Simulation summary

| Formula | System | Theory | Remark | Hole barrier (interface that the polarization points toward) [eV] |
|---|---|---|---|---|
| ferroelectric o-phase (Pca21) HfO2 (001) layer between two grounded Pd (111) contacts | thickness 8 cation planes, fcc-Pd strained in plane to the ferroelectric, atomically sharp interfaces, monodomain, polarization with respect to the cubic fluorite phase | spin-polarized r2SCAN+rVV10 on geometries relaxed without spin | the same calculation in HSE06 missed its lab check; the electrode is strained by up to 5.3%; an electrode reconstructed | 1.54 |